Calculated properties

* hafnium triselenide (HfSe3) (space group No. 11), (10-2) facet: r²SCAN+rVV10 surface energy 0.37 J/m²
* AgMg2InTe4(101) slab (space group No. 121): r2SCAN surface energy 0.39 J/m²